Computed values

With HSE06 on r²SCAN geometries, we obtain for a Zn atom (bonded to 4 O; 3.98 Å from the defect) at an O vacancy holding one H (charge +1; as H on metal; the missing O was bonded to 2 In and 1 Zn; nearest metals Zn at 1.9 Å, In at 2.2 Å, In at 2.6 Å, Zn at 2.7 Å and In at 3.3 Å) in amorphous ternary oxide containing indium and zinc in a mole ratio of 5 to 1 (remark: such values missed their lab check; a learned potential made the glass; includes a lasting rearrangement of the glass; the sign means little, as η is near 1) a ⁶⁷Zn NQCC (C_Q) of -25.3 MHz.
Calculations on an unsupported 6-cation-layer Hf₀.₅Zr₀.₅O₂ (101) slab cleaved from the tetragonal P42/nmc phase (indexed on a 3.6 × 3.6 × 5.2 Å cell, Hf and Zr in alternate planes, with 2 H2O taken up on each face, doped with 2 La for Hf and 1 O vacancy per 45 Å² cell, dopants in the middle layers) with PBEsol on r²SCAN+rVV10 geometries (remark: not checked against measurements; the doped film is only metastable) yield an energy to incorporate lanthanum from hexagonal La₂O₃ while expelling monoclinic HfO₂ of -0.116 eV per La.
Calculations on an In atom (bonded to 6 O; to 5 O without the defect; 3.90 Å from the defect) at an O vacancy (charge +2; the missing O was bonded to 3 In and 1 Zn; nearest metals In at 2.3 Å, In at 2.3 Å, In at 2.4 Å, Zn at 2.8 Å and Zn at 3.3 Å) in amorphous In-Ga-Zn oxide (In:Ga:Zn = 2:1:3) with HSE06 on r²SCAN geometries (remark: such values missed their lab check, which had only other elements; a learned potential made the glass) yield a C_Q(¹¹⁵In) of -212 MHz.
Calculations on cyclo[CH(SiI₂)CHCHCHCH]* dissociating to (Cp)* + SiI₂* on the silicon/titanium-terminated C54-TiSi₂(131) surface (axes a < b < c) with RPBE//rev-vdW-DF2 (remark: not checked against measurements) yield an energy change of the surface reaction, each species adsorbed on its own of -1.07 eV.
With r²SCAN+rVV10, we obtain for ZrSSe/ZrS₂ heterobilayer (top/bottom) in AbC/AcB stacking, upper layer Se-Zr-S bottom to top (sites labeled bottom to top, uppercase for anions and lowercase for cations, strained to the same lattice parameter) (remark: not checked against measurements) a perpendicular distance between facing atomic planes of neighbouring layers of 3.118 angstrom, a ΔV (top vacuum − bottom vacuum) of 98.0 mV, a rigid-layer shear mode frequency of 16.0 cm^-1, an interlayer breathing mode of rigid layers of 36.6 cm^-1 and an areal density of electrons transferred from the bottom to the top layer of -1.36 ×10¹² cm⁻².
Calculations on the W/o-Hf₀.₅Zr₀.₅O₂/W stack in short circuit ((001)-oriented Pca2_1 film, (110)-oriented metal) (8 cation planes thick, ordered alloy, bcc W strained to fit the film, abrupt single-domain model, polarization counted from cubic fluorite, with Sc in place of all the outermost cations and 1/2 O removed for each outermost cation at its top interface, polarized away from the top interface, planes counted from the interface that the polarization points away from) with r²SCAN+rVV10 (remark: not checked against measurements) yield a mean cation Bader charge q_Bader in cation plane 1 of 1.99 e, a mean cation Bader charge q_Bader in cation plane 2 of 2.66 e, a mean cation Bader charge q_Bader in cation plane 3 of 2.67 e, a mean cation Bader charge q_Bader in cation plane 4 of 2.67 e, a mean cation Bader charge q_Bader in cation plane 5 of 2.67 e and a mean cation Bader charge q_Bader in cation plane 6 of 2.67 e.
With binary-encounter-Bethe (BEB) theory on G0W0 levels//ωB97X-D3(BJ), we obtain for gaseous EtPO3H2 (name: ethylphosphonic acid) (remark: not checked against measurements) an electron energy at the peak of the ionisation cross section of 84 eV.
Calculations on gaseous HfOF2 (name: difluorooxohafnium) with binary-encounter-Bethe (BEB) theory on G0W0 levels//ωB97X-D3(BJ) (remark: not checked against measurements) yield a total electron-impact ionization cross section at 100 eV of 8.34 Å², a total electron-impact ionization cross section at 200 eV of 7.34 Å², a total electron-impact ionization cross section at 500 eV of 4.70 Å² and a total electron-impact ionization cross section at 1000 eV of 2.95 Å².